[PET-MAD-S 1.6 (machine-learned potential)] orthorhombic VInO4, +3% biaxial strain parallel to (001): E(ε) − E(0) = 13.44 meV/atom, average in-plane stress (tensile positive) = 5.215 GPa
[r²SCAN+D3(BJ)] C22H12S2 (space group No. 4), strained +3% in shear between [010] and [100] (remark: doubtful: the cells may differ in a second way, such as a distortion that only some of them made, so their differences needn't come from the stated change): m_e* = 1.69 m_e
[DFT (PBEsol)] Pt2Au7 (space group No. 162): mean density of states in a window of roughly ±0.2 eV centred on E_F = 0.417 states/eV per atom
[HSE06 hybrid DFT] MgTlSbBr6 (space group No. 149), external pressure of 2 GPa: m_e* = 0.94 m_e
[BEEF-vdW] C8H2Cl4O4 (space group No. 12): directional harmonic mean hole mass ⟨1/m_h*⟩⁻¹ = 3.909 m_e
[PBE0] CuLu3SiSe7 (space group No. 173), with the lattice vectors of La3CuSiSe7: computed E_g^dir = 3.543 eV
[SOGGA11] AgRbCs4O2Se (space group No. 123): computed VBM–CBM gap = 0.66 eV
[DFT (PBEsol)] Fe3S4 (space group No. 12): avg. 1NN shell distance (S site) = 2.255 angstrom
[HSE06 hybrid DFT] CuBaTe2 (space group No. 129), +1% biaxial strain parallel to (001): computed VBM–CBM gap = 0.00 eV
[DFT (PBEsol)] Co6Ta7 (space group No. 166), uniaxial [0001] strain of +3%, laterally clamped: mean density of states in a window of roughly ±0.4 eV centred on E_F = 1.147 states/eV per atom, E(ε) − E(0) = 15.82 meV/atom, longitudinal stress in uniaxial tension (+) or compression (−) = 11.83 GPa
[DFT-LDA] Sn3S2Se (space group No. 15): formation enthalpy = -0.57 eV per atom
[DFT (PBEsol)] Li2Al2SeS3 (space group Amm2), P1 order with 50% unlike pairs (remark: doubtful: it relaxed to a cell whose proportions differ from the given one's by over 8%): formation enthalpy = -1.10 eV per atom